{"compound": "transition state of the gas-phase reaction Al(CH3CH(CH3)O)(CH3)2 + Si(NH2)4 → Al(NHSi(NH2)3)(CH3)2 + CH3CH(CH3)OH", "system": "singlet path; second reactant: a molecular model of an amino group; surface modeled: silicon nitride", "method": "ωB97X-D3(BJ)", "length of the developing hydrogen–oxygen bond [Å]": 1.18, "Mayer bond order of the forming H-O bond": 0.51}
{"compound": "transition state of the gas-phase reaction CoCp(CO) + Si(OH)(NH2)3 → CoH(OSi(NH2)3)Cp(CO)", "system": "singlet path; second reactant: a molecular model of a silanol on nitride; surface modeled: silicon nitride", "method": "ωB97X-D3(BJ)", "length of the breaking H–O bond [Å]": 1.43, "bond order (Mayer) of the H–O bond undergoing cleavage": 0.23, "length of the developing cobalt–hydrogen bond [Å]": 1.46, "Mayer bond order of the forming Co-H bond": 0.64, "length of the developing cobalt–oxygen bond [Å]": 1.91, "Mayer bond order of the forming Co-O bond": 0.57}
{"compound": "transition state of the gas-phase reaction Hf(CH3O)3Cp + SiH3NHSiH3 → Hf(N(SiH3)2)(CH3O)2Cp + CH3OH", "system": "singlet path; second reactant: a molecular model of an imide bridge; surface modeled: silicon nitride", "method": "ωB97X-D3(BJ)", "length of the developing hydrogen–oxygen bond [Å]": 1.22, "Mayer bond order of the forming H-O bond": 0.47}
{"compound": "gas-phase reaction HCl + Si(OH)(OSiH3)3 → H2O + SiCl(OSiH3)3", "system": "second reactant: a molecular model of a lone silanol; surface modeled: silica", "method": "ωB97X-D3(BJ)", "length of the newly formed H–O bond in the first product [Å]": 0.96, "BO_Mayer(H–O) of the new bond in product 1": 1.00, "Si-Cl distance (new bond, second product) [Å]": 2.06, "Si-Cl Mayer BO (bond formed, product 2)": 1.12, "Hirshfeld atomic charge of silicon at the reaction centre in the second product [e]": 0.57}
{"compound": "TS for the gas-phase reaction of H₂O with Si(CH₃)(OSiH₃)₃ to give CH₄ and Si(OH)(OSiH₃)₃", "system": "singlet path; second reactant: a molecular model of a methyl; surface modeled: a low-k organosilicate", "method": "ωB97X-D3(BJ)", "length of the breaking H–O bond [Å]": 1.27, "bond order (Mayer) of the H–O bond undergoing cleavage": 0.36, "length of the breaking Si–C bond [Å]": 2.13, "bond order (Mayer) of the Si–C bond undergoing cleavage": 0.65, "length of the developing hydrogen–carbon bond [Å]": 1.33, "Mayer bond order of the forming H-C bond": 0.46}
{"compound": "gas-phase reaction Mo(cyclo[CH2CHCHCHCHCHCH])(CO)2 + Si(OH)(NH2)3 → MoH(cyclo[CH2CHCHCHCHCHCH])(OSi(NH2)3)(CO)2", "system": "second reactant: a molecular model of a silanol on nitride; surface modeled: silicon nitride", "method": "ωB97X-D3(BJ)", "r(H···O) in the product (cleaved bond) [Å]": 3.53, "Mayer bond order of the broken H-O bond in the product": 0.00, "r(Mo–H) for the bond formed in the product [Å]": 1.71, "BO_Mayer(Mo–H) of the new bond in the product": 0.79, "r(Mo–O) for the bond formed in the product [Å]": 2.07, "BO_Mayer(Mo–O) of the new bond in the product": 0.65}
{"compound": "transition state of the gas-phase reaction Ru(tmm)(CO)2 + Si(OH)(CH3)(OSiH3)2 → RuH(OSi(CH3)(OSiH3)2)(tmm)(CO)2", "system": "singlet path; second reactant: a molecular model of a silanol beside a methyl; surface modeled: a low-k organosilicate; tmm: trimethylenemethane", "method": "ωB97X-D3(BJ)", "length of the breaking H–O bond [Å]": 1.58, "bond order (Mayer) of the H–O bond undergoing cleavage": 0.16, "length of the developing ruthenium–hydrogen bond [Å]": 1.59, "Mayer bond order of the forming Ru-H bond": 0.59, "length of the developing ruthenium–oxygen bond [Å]": 2.14, "Mayer bond order of the forming Ru-O bond": 0.47}
{"compound": "gas-phase reaction CoCp(CO) + Si(OH)(OSiH3)3 → CoH(OSi(OSiH3)3)Cp(CO)", "system": "second reactant: a molecular model of a lone silanol; surface modeled: silica", "method": "ωB97X-D3(BJ)", "r(H···O) in the product (cleaved bond) [Å]": 2.36, "Mayer bond order of the broken H-O bond in the product": 0.00, "r(Co–H) for the bond formed in the product [Å]": 1.44, "BO_Mayer(Co–H) of the new bond in the product": 0.82, "r(Co–O) for the bond formed in the product [Å]": 1.88, "BO_Mayer(Co–O) of the new bond in the product": 0.71}
{"compound": "gas-phase reaction CoCp(CO) + SiF(OH)(OSiH3)2 → CoH(OSiF(OSiH3)2)Cp(CO)", "system": "second reactant: a molecular model of a silanol beside a fluoride; surface modeled: silica", "method": "ωB97X-D3(BJ)", "remark": "a species has a lower, rearranged form", "r(H···O) in the product (cleaved bond) [Å]": 2.36, "Mayer bond order of the broken H-O bond in the product": 0.00, "r(Co–H) for the bond formed in the product [Å]": 1.44, "BO_Mayer(Co–H) of the new bond in the product": 0.82, "r(Co–O) for the bond formed in the product [Å]": 1.88, "BO_Mayer(Co–O) of the new bond in the product": 0.71}
{"compound": "the product complex of the gas-phase reaction Hf(CH3O)3Cp + C6H5OH → Hf(OC6H5)(CH3O)2Cp + CH3OH", "system": "singlet; second reactant: a molecular model of a phenolic hydroxyl; surface modeled: an oxidised carbon mask, or a resist", "method": "ωB97X-D3(BJ)", "separation of the hydrogen and oxygen atoms between which the reaction forms a bond [Å]": 0.97, "Mayer bond order (MBO) of the H–O bond created during the reaction": 0.94}
{"compound": "reactant complex of the gas-phase reaction MoCp2 + HOSiH2OSiH2OH → MoH(OSiH2OSiH2OH)Cp2", "system": "triplet; second reactant: a molecular model of a pair of neighbouring silanols; surface modeled: silica", "method": "ωB97X-D3(BJ)", "d(H–O) for the bond broken by the reaction [Å]": 0.97, "Mayer bond order of the H–O bond broken in the reaction": 0.89, "separation of the molybdenum and hydrogen atoms between which the reaction forms a bond [Å]": 2.71, "Mayer bond order (MBO) of the Mo–H bond created during the reaction": 0.05, "separation of the molybdenum and oxygen atoms between which the reaction forms a bond [Å]": 3.63, "Mayer bond order (MBO) of the Mo–O bond created during the reaction": 0.00}
{"compound": "transition state of the gas-phase reaction Ru(chd)(CO)2 + HOSiH2OSiH2OH → RuH(OSiH2OSiH2OH)(chd)(CO)2", "system": "singlet path; second reactant: a molecular model of a pair of neighbouring silanols; surface modeled: silica; chd: 1,3-cyclohexadiene", "method": "ωB97X-D3(BJ)", "length of the breaking H–O bond [Å]": 1.45, "bond order (Mayer) of the H–O bond undergoing cleavage": 0.23, "length of the developing ruthenium–hydrogen bond [Å]": 1.61, "Mayer bond order of the forming Ru-H bond": 0.59, "length of the developing ruthenium–oxygen bond [Å]": 2.19, "Mayer bond order of the forming Ru-O bond": 0.41}
{"compound": "transition state of the gas-phase reaction Ru(C2H5)Cp(CO) + SiF(OH)(OSiH3)2 → RuH(OSiF(OSiH3)2)(C2H5)Cp(CO)", "system": "singlet path; second reactant: a molecular model of a silanol beside a fluoride; surface modeled: silica", "method": "ωB97X-D3(BJ)", "length of the breaking H–O bond [Å]": 1.39, "bond order (Mayer) of the H–O bond undergoing cleavage": 0.26, "length of the developing ruthenium–hydrogen bond [Å]": 1.61, "Mayer bond order of the forming Ru-H bond": 0.60, "length of the developing ruthenium–oxygen bond [Å]": 2.16, "Mayer bond order of the forming Ru-O bond": 0.38}
{"compound": "product-complex minimum on the gas-phase potential energy surface for CH₃CH₂OH + Si(OCH₃)(OSiH₃)₃ → Si(OH)(OSiH₃)₃ + CH₃CH₂OCH₃", "system": "singlet; second reactant: a molecular model of a methoxy group; surface modeled: silica", "method": "ωB97X-D3(BJ)", "d(H–O) for the bond broken by the reaction [Å]": 1.79, "Mayer bond order of the H–O bond broken in the reaction": 0.06, "d(C–O) for the bond broken by the reaction [Å]": 3.67, "Mayer bond order of the C–O bond broken in the reaction": 0.00, "separation of the hydrogen and oxygen atoms between which the reaction forms a bond [Å]": 0.98, "Mayer bond order (MBO) of the H–O bond created during the reaction": 0.90}
{"compound": "reactant complex of the gas-phase reaction Ru(C2H5)Cp(CO) + Si(OH)(OSiH3)3 → RuH(OSi(OSiH3)3)(C2H5)Cp(CO)", "system": "singlet; second reactant: a molecular model of a lone silanol; surface modeled: silica", "method": "ωB97X-D3(BJ)", "d(H–O) for the bond broken by the reaction [Å]": 0.98, "Mayer bond order of the H–O bond broken in the reaction": 0.86, "separation of the ruthenium and hydrogen atoms between which the reaction forms a bond [Å]": 2.53, "Mayer bond order (MBO) of the Ru–H bond created during the reaction": 0.04, "separation of the ruthenium and oxygen atoms between which the reaction forms a bond [Å]": 3.48, "Mayer bond order (MBO) of the Ru–O bond created during the reaction": 0.00}
{"compound": "gas-phase reaction H2O + cyclo[NHSiH2NHSiH2] → NH2SiH2NHSiH2OH", "system": "second reactant: a molecular model of a silazane ring of two Si; surface modeled: silicon nitride", "method": "ωB97X-D3(BJ)", "H–O bond distance (reacting bond, first reactant) [Å]": 0.96, "MBO of the reacting H–O bond in reactant 1": 1.00}